First-principles data

Ba$_3$Rh$_3$In (#63) | DFT (r2SCAN) | wavelength of the dip in R(λ): 520 nm | reflectance at the dip minimum: 49 %